Computed values

When Y4Mg5Ag [C2/m] is calculated with DFT (r2SCAN), the shear modulus is 25.2 GPa, the Young's modulus is 64.0 GPa, the Poisson ratio is 0.27, the density is 3.76 g/cm³, the hydrostatic bulk modulus is 46.3 GPa and the universal anisotropy index is 2.1.

We ran r2SCAN+rVV10 on Ag2SnGeSe4 [Pmn21] and found that its shear modulus is 12.1 GPa, its Young's modulus is 33.0 GPa, its Poisson ratio is 0.37, its density is 5.75 g/cm³, its hydrostatic bulk modulus is 38.8 GPa and its universal anisotropy index is 3.2.

We ran DFT (r2SCAN) on Zr5RuSb3 [P63/mcm] and found that its shear modulus is 39.7 GPa, its Young's modulus is 107 GPa, its Poisson ratio is 0.35, its density is 7.98 g/cm³, its hydrostatic bulk modulus is 118 GPa and its universal anisotropy index is 0.67.

We ran DFT (r2SCAN) on Ca8Mg2Ga [C2/m] and found that its shear modulus is 10.6 GPa, its Young's modulus is 27.5 GPa, its Poisson ratio is 0.30, its density is 1.88 g/cm³, its hydrostatic bulk modulus is 22.5 GPa and its universal anisotropy index is 0.81.

As measured, KPrSiS4 (monoclinic) has a density of 3.161 g/cm³ (single crystal, X-ray density). We ran r2SCAN+rVV10 on KPrSiS4 [P21] and found that its shear modulus is 15.7 GPa, its Young's modulus is 39.3 GPa, its Poisson ratio is 0.25, its density is 3.17 g/cm³, its hydrostatic bulk modulus is 25.9 GPa and its universal anisotropy index is 0.68.

We ran DFT (r2SCAN) on Ca2Ni3GaSi4 [P-4m2] and found that its shear modulus is 57.0 GPa, its Young's modulus is 147 GPa, its Poisson ratio is 0.28, its density is 4.69 g/cm³, its hydrostatic bulk modulus is 113 GPa and its universal anisotropy index is 0.26.

When YMn6Al6 [Imm2] is calculated with DFT (r2SCAN), the shear modulus is 78.8 GPa, the Young's modulus is 182 GPa, the Poisson ratio is 0.15, the density is 4.75 g/cm³, the hydrostatic bulk modulus is 87.4 GPa and the universal anisotropy index is 0.12.

When Ag5Au2Ga2 [C2/m] is calculated with DFT (r2SCAN), the shear modulus is 19.0 GPa, the Young's modulus is 53.5 GPa, the Poisson ratio is 0.41, the density is 11.1 g/cm³, the hydrostatic bulk modulus is 97.3 GPa and the universal anisotropy index is 4.9.